Simulation summary

Q: What does r²SCAN give for a neutral Si vacancy in Al4SiC4 (space group P63mc)?
A: The change in total cell magnetization due to one vacancy is 0.00 μ_B.

Q: What does HSE06 give for orthorhombic Mg3Te2Se (space group No. 36)?
A: The magnetic moment per atom is 0.00 μB per atom.

Q: What does HSE06 give for trigonal SrAl2Ge2O8 (space group No. 147)?
A: The magnetic moment per atom is 0.00 μB per atom.

Task: estimate the the study of doping limits (r²SCAN+rVV10, against HSE06's band edges) result for monoclinic potassium silver tin selenide K2Ag2SnSe4 (space group No. 13).
Answer: n-type doping limit below the CBM 0.304 eV and p-type Fermi-level pinning energy above the valence-band maximum 0.39 eV

Task: estimate the RPBE result for the (100) face of monoclinic Fe3CoGa intermetallic (space group No. 8).
Answer: adsorption energy of atomic hydrogen at the GGA-RPBE level -0.46 eV, adsorption energy of CH3 calculated with the RPBE functional 0.85 eV and RPBE ΔΔE_ads (H − CH3) -1.31 eV

Q: What does DD-RSH-CAM with spin-orbit coupling give for K2CuTaSe4 (space group Fddd)?
A: The calculated smallest vertical gap relative to the band gap Eg, both from DD-RSH-CAM is 0.07 eV.

Task: estimate the a hydrogen-like model (on r²SCAN+rVV10's band mass) result for a H_i center in trigonal Bi4As2Se3 (space group No. 164) (remark: a hydrogen-like estimate).
Answer: ionization energy of the deepest defect level, measured from the nearer band edge 0.00 eV and donor energy level below the bottom of the conduction band 0.00 eV

Q: What does r²SCAN0 give for orthorhombic calcium lead magnesium oxide Ca7PbMg24O32 (space group No. 69)?
A: The ΔEf is -2.86 eV atom⁻¹.